Simulation summary

LuSbO3 (Pnma) was studied in hybrid DFT (HSE06), where its calculated minimum vertical gap between the valence and conduction bands equals 3.84 eV and its calculated SOC-corrected band gap equals 3.59 eV. Within hybrid DFT (HSE06), rhombohedral ordered CdSe<sub>0.25</sub>S<sub>0.75</sub> (R-3m) is found to have a calculated minimum vertical gap between the valence and conduction bands of 0.96 eV and a calculated SOC-corrected band gap of 0.57 eV. Within hybrid DFT (HSE06), Bi2Te3 (R-3m) is found to have a calculated minimum vertical gap between the valence and conduction bands of 1.38 eV. Measurements on it find a smallest direct gap of 0.18 eV. Within r²SCAN+rVV10, monoclinic Mo<sub>3</sub>SbSe<sub>5</sub> (Cm) is found to have a calculated minimum vertical gap between the valence and conduction bands of 0.55 eV and a calculated SOC-corrected band gap of 0.05 eV. rhombohedral NaBe<sub>6</sub>Br<sub>13</sub> (R-3) was studied in hybrid DFT (HSE06), where its calculated minimum vertical gap between the valence and conduction bands equals 4.34 eV. Within hybrid DFT (HSE06), BiMg3Al5Te9 (P1) is found to have a calculated minimum vertical gap between the valence and conduction bands of 2.34 eV and a calculated SOC-corrected band gap of 2.12 eV. cubic Ge(SO<sub>3</sub>)(SeO<sub>3</sub>) (P2<sub>1</sub>3) was studied in hybrid DFT (HSE06), where its calculated minimum vertical gap between the valence and conduction bands equals 4.78 eV and its calculated SOC-corrected band gap equals 4.78 eV. Within hybrid DFT (HSE06), tetragonal BaSm<sub>2</sub>ZnSe<sub>5</sub> (I4/mcm) (remark: 4f levels left out) is found to have a calculated minimum vertical gap between the valence and conduction bands of 1.35 eV. Within r²SCAN+U, cubic K<sub>2</sub>CaOsO<sub>6</sub> (Fm-3m) is found to have a calculated minimum vertical gap between the valence and conduction bands of 1.19 eV. Within hybrid DFT (HSE06), BaSi2-type BaGe<sub>2</sub> is found to have a calculated minimum vertical gap between the valence and conduction bands of 1.11 eV and a calculated SOC-corrected band gap of 0.99 eV. In experiments on BaGe2 (Pnma), the band gap is 1.0 eV (orthorhombic). Within hybrid DFT (HSE06), monoclinic LiHgZn<sub>3</sub>InS<sub>6</sub> (Pm) is found to have a calculated minimum vertical gap between the valence and conduction bands of 2.48 eV and a calculated SOC-corrected band gap of 2.47 eV. 2H-SiC (P6<sub>3</sub>mc) was studied in hybrid DFT (HSE06), where its calculated minimum vertical gap between the valence and conduction bands equals 5.06 eV. As measured, SiC (cubic, F-43m) has a smallest direct gap of 6.0 eV (300 K). Within hybrid DFT (HSE06), orthorhombic Mg<sub>3</sub>B<sub>2</sub>N<sub>4</sub> (Ccce) is found to have a calculated minimum vertical gap between the valence and conduction bands of 4.28 eV. Within hybrid DFT (HSE06), hexagonal LuCuO<sub>2</sub> (P6<sub>3</sub>/mmc) is found to have a calculated minimum vertical gap between the valence and conduction bands of 4.13 eV and a calculated SOC-corrected band gap of 3.89 eV. Within hybrid DFT (HSE06), monoclinic Ce<sub>2</sub>AlN<sub>3</sub> (C2/c) is found to have a calculated minimum vertical gap between the valence and conduction bands of 1.71 eV. Within hybrid DFT (HSE06), monoclinic TlNdP<sub>2</sub>S<sub>7</sub> (P2<sub>1</sub>/c) (remark: 4f levels left out) is found to have a calculated minimum vertical gap between the valence and conduction bands of 3.36 eV and a calculated SOC-corrected band gap of 3.32 eV.